Calculated properties

## gaseous MoO2(Me-amd), name: (N,N'-dimethylacetamidinato)dioxomolybdenum
G0W0@ωB97X-D3(BJ)//ωB97X-D3(BJ) results
remark: not checked against measurements
vertical ionization energy from occupied level 19 (counted from the HOMO, degenerate levels as one): 18.3 eV
vertical ionization energy from occupied level 20 (counted from the HOMO, degenerate levels as one): 22.1 eV
vertical ionization energy from occupied level 21 (counted from the HOMO, degenerate levels as one): 23.9 eV
vertical ionization energy from occupied level 22 (counted from the HOMO, degenerate levels as one): 24.7 eV
vertical ionization energy from occupied level 23 (counted from the HOMO, degenerate levels as one): 26.3 eV
vertical ionization energy from occupied level 24 (counted from the HOMO, degenerate levels as one): 27.0 eV

## gaseous ScCl3(py), name: trichloro(pyridine)scandium
G0W0@ωB97X-D3(BJ)//ωB97X-D3(BJ) results
remark: not checked against measurements
vertical ionization energy from occupied level 19 (counted from the HOMO, degenerate levels as one): 26.6 eV
vertical ionization energy from occupied level 20 (counted from the HOMO, degenerate levels as one): 30.7 eV
vertical ionization energy from occupied level 21 (counted from the HOMO, degenerate levels as one): 39.4 eV

## gaseous Zr(NCO)(NMe2)3, name: tris(dimethylamido)(isocyanato)zirconium
G0W0@ωB97X-D3(BJ)//ωB97X-D3(BJ) results
remark: not checked against measurements
vertical ionization energy from occupied level 19 (counted from the HOMO, degenerate levels as one): 36.2 eV

## gaseous WF6(NMe3), name: hexafluoro(trimethylamine)tungsten
G0W0@ωB97X-D3(BJ)//ωB97X-D3(BJ) results
remark: not checked against measurements
vertical ionization energy from occupied level 19 (counted from the HOMO, degenerate levels as one): 24.0 eV
vertical ionization energy from occupied level 20 (counted from the HOMO, degenerate levels as one): 30.0 eV
vertical ionization energy from occupied level 21 (counted from the HOMO, degenerate levels as one): 35.9 eV
vertical ionization energy from occupied level 22 (counted from the HOMO, degenerate levels as one): 36.8 eV

## gaseous MoCl2(PMe3)2, name: dichlorobis(trimethylphosphine)molybdenum
G0W0@ωB97X-D3(BJ)//ωB97X-D3(BJ) results
remark: not checked against measurements; a ground state's spin is unsure
vertical ionization energy from occupied level 19 (counted from the HOMO, degenerate levels as one): 15.1 eV
vertical ionization energy from occupied level 20 (counted from the HOMO, degenerate levels as one): 15.5 eV
vertical ionization energy from occupied level 21 (counted from the HOMO, degenerate levels as one): 18.0 eV
vertical ionization energy from occupied level 22 (counted from the HOMO, degenerate levels as one): 22.4 eV
vertical ionization energy from occupied level 23 (counted from the HOMO, degenerate levels as one): 22.7 eV
vertical ionization energy from occupied level 24 (counted from the HOMO, degenerate levels as one): 24.6 eV

## gaseous Pt(MeCp)Me2, name: dimethyl(methylcyclopentadienyl)platinum
G0W0@ωB97X-D3(BJ)//ωB97X-D3(BJ) results
remark: not checked against measurements
vertical ionization energy from occupied level 19 (counted from the HOMO, degenerate levels as one): 15.0 eV
vertical ionization energy from occupied level 20 (counted from the HOMO, degenerate levels as one): 17.2 eV
vertical ionization energy from occupied level 21 (counted from the HOMO, degenerate levels as one): 18.1 eV
vertical ionization energy from occupied level 22 (counted from the HOMO, degenerate levels as one): 18.5 eV
vertical ionization energy from occupied level 23 (counted from the HOMO, degenerate levels as one): 20.8 eV
vertical ionization energy from occupied level 24 (counted from the HOMO, degenerate levels as one): 21.3 eV

## gaseous Hf(MeCp)2Me(OMe), name: methoxo(methyl)bis(methylcyclopentadienyl)hafnium
G0W0@ωB97X-D3(BJ)//ωB97X-D3(BJ) results
remark: not checked against measurements
vertical ionization energy from occupied level 19 (counted from the HOMO, degenerate levels as one): 21.3 eV
vertical ionization energy from occupied level 20 (counted from the HOMO, degenerate levels as one): 21.4 eV
vertical ionization energy from occupied level 21 (counted from the HOMO, degenerate levels as one): 22.3 eV
vertical ionization energy from occupied level 22 (counted from the HOMO, degenerate levels as one): 23.8 eV
vertical ionization energy from occupied level 23 (counted from the HOMO, degenerate levels as one): 26.9 eV
vertical ionization energy from occupied level 24 (counted from the HOMO, degenerate levels as one): 29.4 eV

## gaseous PO(OMe)2, name: dimethoxooxophosphorus
G0W0@ωB97X-D3(BJ)//ωB97X-D3(BJ) results
remark: not checked against measurements
vertical ionization energy from occupied level 19 (counted from the HOMO, degenerate levels as one): 24.1 eV
vertical ionization energy from occupied level 20 (counted from the HOMO, degenerate levels as one): 30.0 eV
vertical ionization energy from occupied level 21 (counted from the HOMO, degenerate levels as one): 32.1 eV
vertical ionization energy from occupied level 22 (counted from the HOMO, degenerate levels as one): 33.3 eV

## gaseous WCl5(NEtMe), name: pentachloro(ethylmethylamido)tungsten
G0W0@ωB97X-D3(BJ)//ωB97X-D3(BJ) results
remark: not checked against measurements
vertical ionization energy from occupied level 19 (counted from the HOMO, degenerate levels as one): 20.5 eV
vertical ionization energy from occupied level 20 (counted from the HOMO, degenerate levels as one): 22.7 eV
vertical ionization energy from occupied level 21 (counted from the HOMO, degenerate levels as one): 24.3 eV
vertical ionization energy from occupied level 22 (counted from the HOMO, degenerate levels as one): 24.7 eV
vertical ionization energy from occupied level 23 (counted from the HOMO, degenerate levels as one): 24.7 eV
vertical ionization energy from occupied level 24 (counted from the HOMO, degenerate levels as one): 25.3 eV

## gaseous Ru(PF3)4, name: tetrakis(trifluorophosphine)ruthenium
G0W0@ωB97X-D3(BJ)//ωB97X-D3(BJ) results
remark: not checked against measurements
vertical ionization energy from occupied level 19 (counted from the HOMO, degenerate levels as one): 23.0 eV
vertical ionization energy from occupied level 20 (counted from the HOMO, degenerate levels as one): 38.5 eV
vertical ionization energy from occupied level 21 (counted from the HOMO, degenerate levels as one): 40.0 eV

## gaseous Pd(MeCp)(allyl), name: (allyl)(methylcyclopentadienyl)palladium
G0W0@ωB97X-D3(BJ)//ωB97X-D3(BJ) results
remark: not checked against measurements
vertical ionization energy from occupied level 19 (counted from the HOMO, degenerate levels as one): 17.7 eV
vertical ionization energy from occupied level 20 (counted from the HOMO, degenerate levels as one): 18.7 eV
vertical ionization energy from occupied level 21 (counted from the HOMO, degenerate levels as one): 20.9 eV
vertical ionization energy from occupied level 22 (counted from the HOMO, degenerate levels as one): 21.9 eV
vertical ionization energy from occupied level 23 (counted from the HOMO, degenerate levels as one): 23.5 eV
vertical ionization energy from occupied level 24 (counted from the HOMO, degenerate levels as one): 25.3 eV

## gaseous Ir(acac)(CO)2, name: (acetylacetonato)dicarbonyliridium
G0W0@ωB97X-D3(BJ)//ωB97X-D3(BJ) results
remark: not checked against measurements
vertical ionization energy from occupied level 19 (counted from the HOMO, degenerate levels as one): 16.2 eV
vertical ionization energy from occupied level 20 (counted from the HOMO, degenerate levels as one): 16.7 eV
vertical ionization energy from occupied level 21 (counted from the HOMO, degenerate levels as one): 17.4 eV
vertical ionization energy from occupied level 22 (counted from the HOMO, degenerate levels as one): 18.2 eV
vertical ionization energy from occupied level 23 (counted from the HOMO, degenerate levels as one): 18.8 eV
vertical ionization energy from occupied level 24 (counted from the HOMO, degenerate levels as one): 19.5 eV

## gaseous Hf(NMe2)3(OEt), name: tris(dimethylamido)(ethoxo)hafnium
G0W0@ωB97X-D3(BJ)//ωB97X-D3(BJ) results
remark: not checked against measurements
vertical ionization energy from occupied level 19 (counted from the HOMO, degenerate levels as one): 29.6 eV
vertical ionization energy from occupied level 20 (counted from the HOMO, degenerate levels as one): 39.3 eV

## gaseous Ta(NtBu)(NEt2), name: (tert-butylimido)(diethylamido)tantalum
G0W0@ωB97X-D3(BJ)//ωB97X-D3(BJ) results
remark: not checked against measurements
vertical ionization energy from occupied level 19 (counted from the HOMO, degenerate levels as one): 21.2 eV
vertical ionization energy from occupied level 20 (counted from the HOMO, degenerate levels as one): 22.1 eV
vertical ionization energy from occupied level 21 (counted from the HOMO, degenerate levels as one): 22.3 eV
vertical ionization energy from occupied level 22 (counted from the HOMO, degenerate levels as one): 23.1 eV
vertical ionization energy from occupied level 23 (counted from the HOMO, degenerate levels as one): 24.6 eV
vertical ionization energy from occupied level 24 (counted from the HOMO, degenerate levels as one): 26.2 eV

## gaseous Fe(acac), name: (acetylacetonato)iron
G0W0@ωB97X-D3(BJ)//ωB97X-D3(BJ) results
remark: not checked against measurements; a ground state's spin is unsure
vertical ionization energy from occupied level 19 (counted from the HOMO, degenerate levels as one): 14.4 eV
vertical ionization energy from occupied level 20 (counted from the HOMO, degenerate levels as one): 14.5 eV
vertical ionization energy from occupied level 21 (counted from the HOMO, degenerate levels as one): 14.5 eV
vertical ionization energy from occupied level 22 (counted from the HOMO, degenerate levels as one): 14.8 eV
vertical ionization energy from occupied level 23 (counted from the HOMO, degenerate levels as one): 15.2 eV
vertical ionization energy from occupied level 24 (counted from the HOMO, degenerate levels as one): 15.5 eV